Within PBEsol ΔSCF on r2SCAN+rVV10 geometries, a surface Rh atom (bonded to 9 Rh, and to Br of the adsorbate; level with the adsorbate-free surface's top heavy atom; one of 8 alike) beside reacted SiBr4 (split into BrSi (on Rh) and 3 × Br (on Rh)) on Rh(111) (clean surface) (areal coverage of 1.01 per square nanometer) (remark: its lab check passed, but had no case like this; other products may be lower) is found to have a core-level Rh 3d5/2 binding energy (from the Fermi level, calibrated to one measured line) of 306.89 eV and a core-level Rh 3d5/2 binding-energy shift (relative to the substrate's own line) of -0.33 eV.